Computed values

According to r2SCAN+rVV10, the etch step (*Si)2(*SiH)SiH + H(g) → (*Si)(*SiH)SiH2 + *Si• (H• breaking the Si-Si back bond; biaxially strained by -2%) on Si(100)-(2×1), with one H on each dimer atom (1.14 nm² cell) has a change in the cell's outward dipole (with the products adsorbed, from the surface before the step) of -0.03 e Å.
At the r2SCAN+rVV10 level, the reaction O-H* + Nb(OEt)5 → O-Nb(OEt)4* + EtOH (first ligand exchange) on low-cristobalite SiO2(101) carrying 4.9 single (Q³) SiOH groups per 100 Å² (in-plane supercell area of 1.63 nm²) shows a change in the cell's outward dipole (after the step, with any gaseous product gone, from the surface before the step) of 0.79 e Å.